Simulation summary

SCAN+rVV10 gives Ga2Co2LaB (space group P4/mmm, No. 123) a density of states within about 0.2 eV of the Fermi level of 0.415 states/eV per atom, a spin polarisation near the Fermi level of 41.17 % and a largest spin moment on one atom of 0.912 μB.
PET-MAD-S 1.6 (machine-learned potential) gives Mg3Hg2S2Te3 (space group Imm2, No. 44) a formation energy of -0.87 eV per atom.
PBEsol predicts that CsNa2ScCl6 (space group R3) (remark: doubtful) has an electron effective mass of 5.20 electron masses.
PBEsol predicts that HfTi4ZrN6 (space group P4/mmm) has a bulk modulus of 279 GPa.